DFT results

compound  space group  system  method  remark  maximum zone-center phonon frequency (no LO-TO splitting) [cm⁻¹]
BaZn2PtAu  I4mm, #107  -  HSE  without LO-TO splitting  171
Pb3Sn2S2Se3  R3m, #160  biaxial ε∥ = -0.5%, (11-20) plane  SevenNet-0 (machine-learned potential)  without LO-TO splitting  196
ordered Sc0.5Ga0.5N  R-3m, #166  ε_[0001] = -1%, uniaxial  r²SCAN  without LO-TO splitting  663
LaCoH6  R-3m, #166  -  PET-OMat-S (machine-learned potential)  without LO-TO splitting  1894
CdRhNiIn  F-43m  -  MACE-MPA-0 (machine-learned potential)  without LO-TO splitting  167
Te4As3PI4  P3m1, #156  -  PET-OMat-S+D3(BJ) (machine-learned potential)  without LO-TO splitting  263
ordered InAs0.75Sb0.25  R3m, #160  -  GFN1-xTB (tight binding)  without LO-TO splitting  228
Ca6PtAg  Amm2  -  rev-vdW-DF2  without LO-TO splitting  194
Li2CdSnSe2Te2  C2  -  GGA-PBEsol  without LO-TO splitting  365
Ti4RhPd  P4/mmm, #123  biaxial ε∥ = -1%, (001) plane  GGA-PBEsol  without LO-TO splitting  327
Fe4HfSi3  P4/mmm, #123  biaxial ε∥ = -2%, (001) plane  HSE  without LO-TO splitting  472
TiVSi2  P2/m, #10  -  PET-OMAD-S (machine-learned potential)  without LO-TO splitting  396